Calculations on HfSn2SiO8 in Cmmm (+3% biaxial strain in the (001) plane) with revPBE yield a mh* (harmonic average over directions) of 1.977 m0. With r2SCAN+rVV10, we obtain for WRe3STe7 in Pm a density of states within about 0.4 eV of the Fermi energy of 0.396 states/eV per atom.